WC gives Pb₂SeS [P4/mmm] (remark: doubtful: it includes the strain energy of another functional's geometry) an enthalpy of mixing ΔH_mix from the Fm3̄m end members PbS and PbSe of 13.04 meV atom⁻¹.